Simulation summary

- NbPt6Zn (Amm2): PET-OMat-S (machine-learned potential) ΔHf -0.55 eV/atom
- Hg2Be3Se3Te2 (Cm), +1% uniaxial strain along [010]: DFT-HSE06 calculated energy band gap 1.38 eV
- rutile-type WO2: r2SCAN+D3(BJ) (remark: doubtful) DOS near EF (about ±0.2 eV) 0.290 states/eV per atom, energy per atom referenced to the R3m structure 28.40 meV per atom
- C14H16Cu2N8S4 (P-1): CHGNet 0.3.0+D3(BJ) (machine-learned potential) (remark: without LO-TO splitting) highest phonon wavenumber at q = 0 (without LO–TO splitting) 3473 cm^-1